Computed values

Task: estimate the r2SCAN with HSE06 band edges result for a FeCo$_{2}$Ga/diamond(110) Schottky junction (remark: this method failed its lab check).
Answer: n-type SBH 4.17 eV and p-type SBH 1.12 eV

Task: estimate the r2SCAN+rVV10 result for Pnma Pt3Ge2(100) on Pnma ThSe2(001).
Answer: minimum interfacial distance 2.50 Å and interface dipole barrier 0.65 eV

Q: What does r2SCAN with HSE06 band edges give for a HfZn$_{2}$/α-Ga$_{2}$O$_{3}$(11$\bar{2}$0) Schottky junction (remark: this method failed its lab check)?
A: The n-type SBH is 0.16 eV and the p-type SBH is 4.46 eV.

Task: estimate the r2SCAN+rVV10 result for I-42d CuGaSe2(101) on Fm-3m GeTe(110).
Answer: work of separation 0.57 J m⁻², minimum interfacial distance 2.40 Å and interface dipole barrier -0.02 eV